Simulation summary

formula & space group & method & remark & highest zone-center phonon [cm⁻¹] \\
\hline
Ag2MgGeS2Te2 & Fmm2 & PBEsol & without LO-TO splitting & 314 \\